DFT results

tetragonal intermetallic Sc<sub>2</sub>FePd<sub>9</sub> (P4/mmm) | r²SCAN | nearest-neighbour Fe–Pd distance: 2.72 Å | Pd–Pd nearest-neighbor distance: 2.72 Å | nearest-neighbour Sc–Pd distance: 2.78 Å
rhombohedral intermetallic Sc<sub>3</sub>NbNi<sub>8</sub> (R3m) | r²SCAN | lightness in the CIE L*a*b* color space: 84 | color coordinate a*: 4 | yellowness (b*): 7 | C*: 8
monoclinic Na<sub>2</sub>Co<sub>2</sub>TeO<sub>6</sub> | r2SCAN+U | energy separation to the next valence band of the same spin: 0.06 eV
triclinic CuC<sub>3</sub>N<sub>3</sub>H<sub>4</sub>Cl (P-1) | r2SCAN+rVV10 | formation energy per atom: -0.12 eV/atom